Calculations on hexagonal Pa₁₄Ni₈Cu₄₂Al (space group P6̄) with r²SCAN yield a ρλ product of 48.2 10⁻¹⁶ Ω m², a product of bulk resistivity and mean free path along the most favourable axis of 40.6 10⁻¹⁶ Ω m², a highest ρλ among the transport axes of 53.2 10⁻¹⁶ Ω m² and a current spin polarization (I_maj − I_min)/(I_maj + I_min) of 0.0 %.